Relaxed structures from a DFT study of SiH3SiH2SiH2 adsorbed on Co/Si-terminated CoSi(100) precovered with 2.6 acac per nm²

They can include metastable forms and reference structures, such as a clean host or a free molecule. Learned potentials proposed many of the starting structures, and made any amorphous part.

A slab (C20Co64H35O8Si67), relaxed in rev-vdW-DF2 with the first 64 atoms held:
194
Lattice="12.4992 0 0 0 12.4992 0 0 0 27.5" pbc="T T F"
Co 0 2.219 6
Co 6.25 2.219 6
Co 3.125 5.344 6
Co 9.374 5.344 6
Co 0 8.469 6
Co 6.25 8.469 6
Co 3.125 11.594 6
Co 9.374 11.594 6
Si 0.983 0 6.055
Si 7.232 0 6.055
Si 4.107 3.125 6.055
Si 10.357 3.125 6.055
Si 0.983 6.25 6.055
Si 7.232 6.25 6.055
Si 4.107 9.374 6.055
Si 10.357 9.374 6.055
Si 4.687 0.58 6.874
Si 10.937 0.58 6.874
Co 2.468 1.562 6.929
Co 8.718 1.562 6.929
Si 1.562 3.704 6.874
Si 7.812 3.704 6.874
Co 5.593 4.687 6.929
Co 11.842 4.687 6.929
Si 4.687 6.829 6.874
Si 10.937 6.829 6.874
Co 2.468 7.812 6.929
Co 8.718 7.812 6.929
Si 1.562 9.954 6.874
Si 7.812 9.954 6.874
Co 5.593 10.937 6.929
Co 11.842 10.937 6.929
Co 4.687 2.468 8.21
Co 10.937 2.468 8.21
Co 1.562 5.593 8.21
Co 7.812 5.593 8.21
Co 4.687 8.718 8.21
Co 10.937 8.718 8.21
Co 1.562 11.842 8.21
Co 7.812 11.842 8.21
Si 0.58 1.562 8.264
Si 6.829 1.562 8.264
Si 3.704 4.687 8.264
Si 9.954 4.687 8.264
Si 0.58 7.812 8.264
Si 6.829 7.812 8.264
Si 3.704 10.937 8.264
Si 9.954 10.937 8.264
Co 5.344 0 9.138
Co 11.594 0 9.138
Si 3.125 0.983 9.084
Si 9.374 0.983 9.084
Co 2.219 3.125 9.138
Co 8.469 3.125 9.138
Si 0 4.107 9.084
Si 6.25 4.107 9.084
Co 5.344 6.25 9.138
Co 11.594 6.25 9.138
Si 3.125 7.232 9.084
Si 9.374 7.232 9.084
Co 2.219 9.374 9.138
Co 8.469 9.374 9.138
Si 0 10.357 9.084
Si 6.25 10.357 9.084
Co 0 2.221 10.425
Co 6.259 2.216 10.438
Co 3.149 5.349 10.413
Co 9.38 5.333 10.427
Co 0.038 8.483 10.411
Co 6.272 8.478 10.42
Co 3.147 11.599 10.429
Co 9.373 11.59 10.421
Si 4.122 3.136 10.491
Si 10.353 3.126 10.489
Si 7.225 6.231 10.488
Si 1 6.263 10.473
Si 4.112 9.378 10.483
Si 10.37 9.383 10.465
Si 0.991 12.476 10.487
Si 7.221 12.493 10.504
Si 4.717 0.559 11.335
Si 10.935 0.58 11.271
Co 2.486 1.568 11.313
Co 8.728 1.554 11.335
Si 1.593 3.704 11.285
Si 7.8 3.66 11.343
Co 11.839 4.689 11.335
Si 4.697 6.798 11.314
Si 10.96 6.814 11.271
Co 8.724 7.794 11.305
Si 1.581 9.935 11.332
Si 7.834 9.919 11.323
Co 5.593 4.668 11.367
Co 2.48 7.795 11.35
Co 5.587 10.921 11.391
Co 11.844 10.925 11.357
Co 10.991 8.679 12.52
Co 4.702 2.469 12.615
Co 7.823 5.543 12.6
Co 1.609 5.586 12.563
Co 4.723 8.696 12.558
Co 1.585 11.83 12.627
Co 7.781 11.784 12.612
Si 0.635 1.476 12.7
Co 11.002 2.456 12.696
Si 9.954 4.636 12.787
Si 0.599 7.807 12.822
Si 6.86 7.779 12.786
Si 3.715 10.888 12.821
Si 9.952 10.876 12.784
Si 6.8 1.529 12.883
Si 3.717 4.658 12.91
Si 9.359 0.825 13.39
Si 3.184 0.901 13.439
Si 0.069 4.084 13.413
Si 9.446 7.088 13.379
Co 11.556 12.471 13.449
Co 2.199 2.977 13.538
Co 8.488 2.962 13.515
Co 5.38 6.176 13.458
Co 11.584 6.197 13.541
Co 8.56 9.199 13.523
Co 2.22 9.301 13.483
Si 3.223 7.161 13.561
Si 6.343 10.159 13.58
Si 0.038 10.307 13.617
Si 6.278 4.052 13.661
Co 5.31 12.418 13.661
Si 11.433 1.707 14.903
H 11.729 0.026 15.013
H 2.666 3.292 14.951
H 11.575 6.814 14.959
O 11.886 9.796 15.183
O 8.701 3.612 15.326
O 5.532 6.705 15.334
O 6.047 10.16 15.274
Si 0.913 2.907 15.394
O 9.046 9.325 15.381
C 5.998 11.565 15.448
Si 12.154 5.226 15.505
C 3.196 7.099 15.55
O 2.111 9.193 15.463
H 6.336 2.645 15.61
H 3.881 11.376 15.62
H 8.132 11.648 15.606
C 6.392 3.745 15.721
C 4.702 12.101 15.684
H 2.878 6.076 15.843
H 7.336 0.707 15.965
H 10.42 1.794 16.013
C 7.768 4.122 16.01
C 4.608 7.182 16.024
C 2.328 8.155 16.128
C 7.256 12.12 16.068
H 0.845 5.742 16.244
H 1.068 11.394 16.186
O 4.125 4.269 16.259
C 11.682 10.383 16.344
H 2.31 0.684 16.373
H 11.134 4.853 16.534
C 9.316 9.543 16.587
C 4.46 0.68 16.653
C 5.272 4.111 16.663
H 9.164 5.587 16.665
H 1.275 3.132 16.839
H 7.442 6.077 16.782
C 8.153 5.25 16.923
C 0.282 11.228 16.928
O 5.337 1.417 17.113
C 10.519 10.171 17.051
C 3.049 0.775 17.184
H 4.79 8.919 17.22
H 7.291 9.324 17.208
H 7.254 11.891 17.15
C 4.936 7.829 17.331
H 12.391 12.194 17.28
H 0.605 8.142 17.394
C 1.697 8.03 17.489
H 5.982 7.65 17.596
C 8.29 9.143 17.619
H 2.911 1.721 17.72
H 8.397 8.063 17.82
H 0.732 10.72 17.796
H 2.87 12.434 17.877
H 8.139 4.951 17.981
H 1.918 7.064 17.959
H 4.273 7.471 18.131
H 2.054 8.843 18.141
H 10.502 10.541 18.078
C 5.541 4.208 18.154
H 5.84 5.235 18.416
H 6.329 3.518 18.479
H 8.423 9.679 18.569
H 4.606 3.976 18.68

A slab (C20Co64H35O8Si67), relaxed in rev-vdW-DF2 with the first 64 atoms held:
194
Lattice="12.4992 0 0 0 12.4992 0 0 0 27.5" pbc="T T F"
Co 0 2.219 6
Co 6.25 2.219 6
Co 3.125 5.344 6
Co 9.374 5.344 6
Co 0 8.469 6
Co 6.25 8.469 6
Co 3.125 11.594 6
Co 9.374 11.594 6
Si 0.983 0 6.055
Si 7.232 0 6.055
Si 4.107 3.125 6.055
Si 10.357 3.125 6.055
Si 0.983 6.25 6.055
Si 7.232 6.25 6.055
Si 4.107 9.374 6.055
Si 10.357 9.374 6.055
Si 4.687 0.58 6.874
Si 10.937 0.58 6.874
Co 2.468 1.562 6.929
Co 8.718 1.562 6.929
Si 1.562 3.704 6.874
Si 7.812 3.704 6.874
Co 5.593 4.687 6.929
Co 11.842 4.687 6.929
Si 4.687 6.829 6.874
Si 10.937 6.829 6.874
Co 2.468 7.812 6.929
Co 8.718 7.812 6.929
Si 1.562 9.954 6.874
Si 7.812 9.954 6.874
Co 5.593 10.937 6.929
Co 11.842 10.937 6.929
Co 4.687 2.468 8.21
Co 10.937 2.468 8.21
Co 1.562 5.593 8.21
Co 7.812 5.593 8.21
Co 4.687 8.718 8.21
Co 10.937 8.718 8.21
Co 1.562 11.842 8.21
Co 7.812 11.842 8.21
Si 0.58 1.562 8.264
Si 6.829 1.562 8.264
Si 3.704 4.687 8.264
Si 9.954 4.687 8.264
Si 0.58 7.812 8.264
Si 6.829 7.812 8.264
Si 3.704 10.937 8.264
Si 9.954 10.937 8.264
Co 5.344 0 9.138
Co 11.594 0 9.138
Si 3.125 0.983 9.084
Si 9.374 0.983 9.084
Co 2.219 3.125 9.138
Co 8.469 3.125 9.138
Si 0 4.107 9.084
Si 6.25 4.107 9.084
Co 5.344 6.25 9.138
Co 11.594 6.25 9.138
Si 3.125 7.232 9.084
Si 9.374 7.232 9.084
Co 2.219 9.374 9.138
Co 8.469 9.374 9.138
Si 0 10.357 9.084
Si 6.25 10.357 9.084
Co 6.266 2.221 10.422
Co 12.489 2.228 10.44
Co 9.381 5.329 10.438
Co 3.137 5.353 10.418
Co 0.036 8.476 10.408
Co 6.242 8.469 10.418
Co 3.139 11.597 10.418
Co 9.396 11.601 10.402
Si 0.985 0.007 10.478
Si 4.105 3.123 10.484
Si 10.354 3.101 10.54
Si 1 6.244 10.49
Si 7.228 6.236 10.505
Si 4.101 9.366 10.506
Si 10.367 9.389 10.46
Si 7.224 12.495 10.476
Si 4.691 0.544 11.316
Si 10.939 0.579 11.334
Co 2.474 1.54 11.333
Co 8.726 1.523 11.325
Si 1.586 3.678 11.331
Si 7.82 3.692 11.306
Co 5.606 4.67 11.322
Si 4.684 6.807 11.326
Si 10.983 6.808 11.269
Co 8.725 7.785 11.32
Si 1.588 9.933 11.324
Si 7.825 9.918 11.276
Co 5.588 10.902 11.344
Co 11.835 10.956 11.307
Co 11.86 4.647 11.4
Co 2.495 7.789 11.357
Co 11.007 8.727 12.529
Co 7.816 11.761 12.533
Co 4.692 2.444 12.572
Co 1.606 5.587 12.587
Co 4.695 8.704 12.631
Co 1.599 11.846 12.562
Co 7.913 5.616 12.701
Si 6.801 7.886 12.745
Si 0.629 1.532 12.807
Si 6.828 1.505 12.819
Co 10.9 2.384 12.804
Si 10.003 4.646 12.796
Si 0.618 7.791 12.768
Si 3.706 10.895 12.837
Si 9.983 10.893 12.834
Si 3.728 4.689 12.859
Co 8.407 3.061 13.409
Si 6.278 3.95 13.412
Si 9.542 7.14 13.39
Si 0.051 10.338 13.425
Co 5.372 12.398 13.442
Si 9.258 0.772 13.508
Co 2.273 3.019 13.469
Co 5.448 6.15 13.466
Co 11.653 6.207 13.49
Co 8.523 9.245 13.472
Co 2.189 9.27 13.508
Co 11.596 12.424 13.531
Si 3.196 0.922 13.629
Si 0.135 4.051 13.613
Si 6.327 10.288 13.617
Si 3.274 7.129 13.725
C 11.067 2.561 14.9
Si 7.204 6.041 14.892
H 12.278 6.169 14.908
H 8.82 9.762 14.874
H 5.51 6.323 15.011
O 12.088 3.515 15.142
H 4.847 12.314 15.056
O 2.772 0.294 15.21
O 9.299 0.393 15.199
C 11.549 1.185 15.235
H 8.822 2.729 15.25
C 10.659 0.102 15.411
O 2.317 3.41 15.383
Si 8.414 8.017 15.371
O 1.796 9.104 15.437
O 6.294 10.232 15.408
Si 10.799 6.93 15.485
C 5.825 0.022 15.617
C 9.823 3.072 15.638
H 0.041 1.139 15.695
H 9.854 4.166 15.659
H 2.234 5.959 15.729
C 2.769 6.921 15.665
O 5.067 2.233 15.816
H 7.375 5.033 15.996
H 11.352 8.233 15.979
H 4.773 8.726 15.982
C 1.916 8.055 16.114
H 10.417 10.568 16.113
C 6.374 11.352 16.117
C 5.865 1.369 16.198
C 10.899 11.51 16.414
C 2.474 0.502 16.471
H 11.976 11.331 16.542
C 2.063 3.022 16.555
C 3.962 6.826 16.614
H 9.81 2.711 16.685
H 10.633 6.008 16.664
H 8.579 8.45 16.805
H 1.862 10.979 16.779
C 4.686 8.116 16.891
H 7.861 1.23 17.081
C 2.138 1.691 17.072
H 0.835 4.678 17.088
O 4.296 5.774 17.14
C 6.907 1.75 17.232
H 7.045 2.838 17.179
H 3.527 11.316 17.249
H 5.678 7.91 17.31
H 8.149 11.315 17.292
C 2.504 11.728 17.267
C 7.065 11.16 17.429
H 10.477 11.815 17.391
C 1.643 4.084 17.54
H 0.618 7.079 17.518
C 1.249 7.979 17.458
H 4.113 8.707 17.628
H 0.637 8.869 17.647
H 2.508 4.736 17.736
H 6.922 10.123 17.759
H 1.902 1.605 18.132
H 6.528 1.516 18.24
H 6.711 11.847 18.203
H 2.007 7.871 18.252
H 2.192 11.881 18.307
H 1.286 3.657 18.485

A slab (C20Co64H35O8Si67), relaxed in rev-vdW-DF2 with the first 64 atoms held:
194
Lattice="12.4992 0 0 0 12.4992 0 0 0 27.5" pbc="T T F"
Co 0 2.219 6
Co 6.25 2.219 6
Co 3.125 5.344 6
Co 9.374 5.344 6
Co 0 8.469 6
Co 6.25 8.469 6
Co 3.125 11.594 6
Co 9.374 11.594 6
Si 0.983 0 6.055
Si 7.232 0 6.055
Si 4.107 3.125 6.055
Si 10.357 3.125 6.055
Si 0.983 6.25 6.055
Si 7.232 6.25 6.055
Si 4.107 9.374 6.055
Si 10.357 9.374 6.055
Si 4.687 0.58 6.874
Si 10.937 0.58 6.874
Co 2.468 1.562 6.929
Co 8.718 1.562 6.929
Si 1.562 3.704 6.874
Si 7.812 3.704 6.874
Co 5.593 4.687 6.929
Co 11.842 4.687 6.929
Si 4.687 6.829 6.874
Si 10.937 6.829 6.874
Co 2.468 7.812 6.929
Co 8.718 7.812 6.929
Si 1.562 9.954 6.874
Si 7.812 9.954 6.874
Co 5.593 10.937 6.929
Co 11.842 10.937 6.929
Co 4.687 2.468 8.21
Co 10.937 2.468 8.21
Co 1.562 5.593 8.21
Co 7.812 5.593 8.21
Co 4.687 8.718 8.21
Co 10.937 8.718 8.21
Co 1.562 11.842 8.21
Co 7.812 11.842 8.21
Si 0.58 1.562 8.264
Si 6.829 1.562 8.264
Si 3.704 4.687 8.264
Si 9.954 4.687 8.264
Si 0.58 7.812 8.264
Si 6.829 7.812 8.264
Si 3.704 10.937 8.264
Si 9.954 10.937 8.264
Co 5.344 0 9.138
Co 11.594 0 9.138
Si 3.125 0.983 9.084
Si 9.374 0.983 9.084
Co 2.219 3.125 9.138
Co 8.469 3.125 9.138
Si 0 4.107 9.084
Si 6.25 4.107 9.084
Co 5.344 6.25 9.138
Co 11.594 6.25 9.138
Si 3.125 7.232 9.084
Si 9.374 7.232 9.084
Co 2.219 9.374 9.138
Co 8.469 9.374 9.138
Si 0 10.357 9.084
Si 6.25 10.357 9.084
Co 0.017 2.232 10.427
Co 6.274 2.224 10.419
Co 3.12 5.34 10.423
Co 9.374 5.342 10.437
Co 0.024 8.475 10.412
Co 6.261 8.468 10.407
Co 3.144 11.596 10.419
Co 9.403 11.597 10.418
Si 0.989 0.006 10.476
Si 4.1 3.127 10.482
Si 10.362 3.123 10.499
Si 0.98 6.229 10.508
Si 7.233 6.234 10.511
Si 4.114 9.378 10.462
Si 10.365 9.385 10.471
Si 7.243 12.488 10.485
Si 4.715 0.543 11.297
Si 10.957 0.554 11.321
Co 2.467 1.537 11.341
Co 8.733 1.533 11.344
Si 7.838 3.699 11.331
Co 5.591 4.681 11.326
Si 4.688 6.803 11.293
Si 10.966 6.816 11.279
Co 2.462 7.797 11.329
Co 8.713 7.803 11.343
Si 1.59 9.931 11.316
Si 7.82 9.935 11.3
Co 5.617 10.902 11.327
Co 11.862 10.934 11.332
Si 1.568 3.674 11.355
Co 11.838 4.671 11.375
Co 4.701 8.711 12.535
Co 4.699 2.433 12.562
Co 10.955 2.431 12.593
Co 1.565 5.566 12.644
Co 10.995 8.725 12.555
Co 1.613 11.835 12.574
Co 7.849 11.78 12.574
Co 7.875 5.621 12.732
Si 6.789 7.882 12.739
Si 0.569 1.532 12.827
Si 6.859 1.494 12.755
Si 0.613 7.783 12.83
Si 3.737 10.911 12.768
Si 9.965 10.898 12.828
Si 3.7 4.618 12.884
Si 9.991 4.605 12.868
Si 6.258 3.968 13.389
Si 3.209 7.116 13.424
Si 9.505 7.159 13.41
Si 0.113 10.262 13.434
Co 5.42 12.377 13.427
Si 3.23 0.854 13.507
Si 9.459 0.88 13.549
Co 2.213 2.994 13.51
Co 8.414 3.03 13.501
Co 5.356 6.174 13.498
Co 11.612 6.197 13.491
Co 2.243 9.243 13.534
Co 8.46 9.29 13.537
Co 11.635 12.353 13.519
Si 0.031 4.017 13.691
Si 6.293 10.26 13.705
Si 7.101 6.074 14.931
H 12.252 6.245 14.893
H 8.722 9.816 14.948
H 5.403 6.416 15.066
O 5.647 0.541 15.292
O 2.945 9.554 15.271
O 5.682 9.851 15.33
O 12.044 3.652 15.355
Si 8.38 8.005 15.386
C 9.188 0.6 15.483
C 3.307 0.719 15.527
O 2.003 2.658 15.477
O 8.489 2.879 15.462
Si 10.742 6.873 15.486
O 11.439 12.298 15.47
H 8.303 12.426 15.554
C 4.684 1.147 15.831
H 1.528 5.247 15.82
H 3.206 12.147 15.766
H 7.254 5.077 16.046
C 2.276 1.599 16.083
H 4.491 3.233 16.136
H 11.335 8.089 16.144
C 10.358 12.388 16.098
C 8.753 1.877 16.152
C 12.375 4.161 16.539
H 10.377 5.879 16.543
C 2.959 9.765 16.509
C 5.429 10.239 16.561
C 4.948 2.367 16.652
H 6.023 2.552 16.742
C 0.899 5.061 16.696
H 8.622 8.401 16.824
H 0.904 10.286 16.763
H 6.995 11.651 16.825
H 0.646 0.648 17.032
C 4.183 10.135 17.157
H 10.232 10.557 17.152
C 1.54 1.226 17.332
H 1.329 8.632 17.261
C 1.669 9.679 17.276
C 6.592 10.771 17.348
H 11.376 2.513 17.398
H 7.393 10.018 17.399
C 10.264 11.635 17.398
C 8.514 1.947 17.634
H 4.476 2.308 17.647
C 11.496 3.584 17.612
H 10.496 4.043 17.567
O 2.392 6.452 17.817
H 7.723 1.23 17.913
H 1.211 2.123 17.871
H 8.203 2.961 17.915
C 1.33 5.81 17.861
H 2.151 0.583 17.982
H 11.169 11.795 18.004
H 9.37 11.877 17.982
H 9.412 1.668 18.202
H 4.126 10.38 18.218
H 1.773 10.002 18.32
H 6.299 11.059 18.366
H 11.897 3.704 18.622
H 11.912 5.982 18.919
C 0.489 5.904 19.129
H 0.826 6.784 19.689
H 0.649 5.02 19.767

A slab (C20Co64H35O8Si67), relaxed in rev-vdW-DF2 with the first 64 atoms held:
194
Lattice="12.4992 0 0 0 12.4992 0 0 0 27.5" pbc="T T F"
Co 0 2.219 6
Co 6.25 2.219 6
Co 3.125 5.344 6
Co 9.374 5.344 6
Co 0 8.469 6
Co 6.25 8.469 6
Co 3.125 11.594 6
Co 9.374 11.594 6
Si 0.983 0 6.055
Si 7.232 0 6.055
Si 4.107 3.125 6.055
Si 10.357 3.125 6.055
Si 0.983 6.25 6.055
Si 7.232 6.25 6.055
Si 4.107 9.374 6.055
Si 10.357 9.374 6.055
Si 4.687 0.58 6.874
Si 10.937 0.58 6.874
Co 2.468 1.562 6.929
Co 8.718 1.562 6.929
Si 1.562 3.704 6.874
Si 7.812 3.704 6.874
Co 5.593 4.687 6.929
Co 11.842 4.687 6.929
Si 4.687 6.829 6.874
Si 10.937 6.829 6.874
Co 2.468 7.812 6.929
Co 8.718 7.812 6.929
Si 1.562 9.954 6.874
Si 7.812 9.954 6.874
Co 5.593 10.937 6.929
Co 11.842 10.937 6.929
Co 4.687 2.468 8.21
Co 10.937 2.468 8.21
Co 1.562 5.593 8.21
Co 7.812 5.593 8.21
Co 4.687 8.718 8.21
Co 10.937 8.718 8.21
Co 1.562 11.842 8.21
Co 7.812 11.842 8.21
Si 0.58 1.562 8.264
Si 6.829 1.562 8.264
Si 3.704 4.687 8.264
Si 9.954 4.687 8.264
Si 0.58 7.812 8.264
Si 6.829 7.812 8.264
Si 3.704 10.937 8.264
Si 9.954 10.937 8.264
Co 5.344 0 9.138
Co 11.594 0 9.138
Si 3.125 0.983 9.084
Si 9.374 0.983 9.084
Co 2.219 3.125 9.138
Co 8.469 3.125 9.138
Si 0 4.107 9.084
Si 6.25 4.107 9.084
Co 5.344 6.25 9.138
Co 11.594 6.25 9.138
Si 3.125 7.232 9.084
Si 9.374 7.232 9.084
Co 2.219 9.374 9.138
Co 8.469 9.374 9.138
Si 0 10.357 9.084
Si 6.25 10.357 9.084
Co 0 2.221 10.425
Co 6.259 2.216 10.438
Co 3.148 5.348 10.413
Co 9.38 5.333 10.427
Co 0.037 8.483 10.41
Co 6.272 8.478 10.419
Co 3.146 11.599 10.429
Co 9.373 11.59 10.421
Si 4.121 3.135 10.491
Si 10.352 3.126 10.49
Si 7.225 6.23 10.488
Si 1 6.263 10.473
Si 4.112 9.378 10.482
Si 10.37 9.383 10.464
Si 0.991 12.476 10.487
Si 7.221 12.493 10.504
Si 4.717 0.557 11.335
Si 10.935 0.58 11.272
Co 2.486 1.568 11.314
Co 8.728 1.554 11.336
Si 1.593 3.703 11.286
Si 7.801 3.659 11.346
Co 11.839 4.688 11.336
Si 4.696 6.798 11.311
Si 10.961 6.813 11.27
Co 2.48 7.795 11.349
Co 8.724 7.793 11.304
Si 1.581 9.934 11.333
Si 7.835 9.919 11.323
Co 5.593 4.667 11.365
Co 5.587 10.92 11.389
Co 11.843 10.925 11.358
Co 10.991 8.678 12.519
Co 4.701 2.467 12.615
Co 7.822 5.543 12.601
Co 1.608 5.585 12.562
Co 4.722 8.696 12.555
Co 1.584 11.829 12.628
Co 7.781 11.784 12.613
Si 0.635 1.475 12.703
Co 11.002 2.456 12.697
Si 9.953 4.633 12.79
Si 0.6 7.806 12.823
Si 6.859 7.779 12.782
Si 3.714 10.887 12.819
Si 9.952 10.875 12.787
Si 6.799 1.527 12.884
Si 3.715 4.658 12.907
Si 9.357 0.826 13.391
Si 3.183 0.899 13.441
Si 0.07 4.082 13.415
Si 9.449 7.086 13.374
Co 2.2 2.977 13.541
Co 8.486 2.961 13.52
Co 5.378 6.176 13.452
Co 11.585 6.194 13.538
Co 8.562 9.197 13.522
Co 2.221 9.3 13.484
Co 11.554 12.47 13.45
Si 3.224 7.161 13.56
Si 6.344 10.155 13.579
Si 0.038 10.303 13.617
Si 6.269 4.05 13.657
Co 5.309 12.413 13.661
Si 11.431 1.708 14.905
H 11.708 0.025 15.016
H 2.672 3.303 14.95
H 11.564 6.808 14.958
O 11.886 9.785 15.181
O 8.693 3.622 15.337
O 5.537 6.695 15.321
O 6.044 10.149 15.271
Si 0.915 2.905 15.396
O 9.027 9.301 15.39
C 5.993 11.553 15.446
Si 12.146 5.225 15.506
C 3.202 7.098 15.546
O 2.117 9.194 15.466
H 6.345 2.647 15.617
H 3.876 11.359 15.614
H 8.126 11.637 15.61
C 6.38 3.75 15.719
C 4.695 12.087 15.678
H 2.877 6.079 15.842
H 7.33 0.696 15.965
H 10.416 1.798 16.012
C 7.748 4.154 15.993
C 4.617 7.166 16.02
H 8.078 6.214 16.08
C 2.341 8.156 16.129
H 1.012 11.474 16.136
C 7.249 12.109 16.069
O 4.12 4.293 16.299
H 0.832 5.744 16.25
C 11.674 10.391 16.332
H 2.305 0.676 16.376
H 11.121 4.848 16.529
C 4.454 0.665 16.647
C 9.309 9.543 16.588
C 5.267 4.096 16.679
H 1.279 3.13 16.841
C 8.121 5.364 16.792
C 0.277 11.233 16.911
C 10.507 10.192 17.037
O 5.331 1.406 17.098
H 9.155 5.273 17.146
C 3.046 0.753 17.187
H 7.291 9.308 17.232
H 7.243 11.882 17.152
C 4.955 7.787 17.337
H 4.812 8.879 17.251
H 0.627 8.155 17.407
H 12.381 12.161 17.351
C 1.718 8.028 17.494
H 7.444 5.586 17.621
H 6.003 7.595 17.587
C 8.297 9.145 17.636
H 2.909 1.69 17.737
H 0.8 10.681 17.707
H 8.417 8.07 17.852
H 2.867 12.401 17.866
H 1.93 7.056 17.954
H 4.296 7.415 18.134
H 10.487 10.581 18.057
C 5.545 4.111 18.177
H 2.091 8.83 18.151
H 6.476 3.601 18.45
H 5.579 5.152 18.536
H 8.431 9.695 18.577
H 4.701 3.615 18.67
